Calculated properties

Task: estimate the r²SCANh result for ordered Ge$_{0.875}$Si$_{0.125}$ (P$\bar{4}$3m).
Answer: volume 22.2 Å³ per atom

Task: estimate the r²SCAN+rVV10 result for ordered W$_{0.5}$Mo$_{0.5}$S$_2$ (Pmmn).
Answer: formation energy -0.95 eV per atom

Q: What does PBEsol give for TlLa$_2$VMo$_2$O$_{12}$ (C2/c)?
A: The shear modulus is 29 GPa and the Young's modulus is 78 GPa.

Task: estimate the r²SCAN+rVV10 result for Ba$_2$HgTaO$_6$ (Fm$\bar{3}$m).
Answer: density 8.43 g/cm³, energy above competing phases 79 meV/atom, cohesive energy 5.59 eV/atom and states at Fermi level 0.29 per eV per atom